Randomly placed Ge atoms on Si sites in NiSi in Pnma (6.2 per 100 lattice sites, or 12% of the Si sites) was studied in PBEsol, where its root mean square deviation (RMSD) of atomic positions from the lattice sites equals 0.04 angstrom and its largest principal strain against the perfect crystal at equal volume (in any cell, uncertain by up to 2 points) equals 0.7 %.
Randomly distributed O interstitials in TiSi2 in Fddd (2.9 per 100 lattice sites) was studied in PBEsol (remark: the interstitials may not be on their most stable site), where its root mean square deviation (RMSD) of atomic positions from the lattice sites equals 0.13 angstrom, its largest principal strain against the perfect crystal at equal volume (in any cell, uncertain by up to 2 points) equals 0.5 % and its average number of silicon atoms coordinating an interstitial equals 2.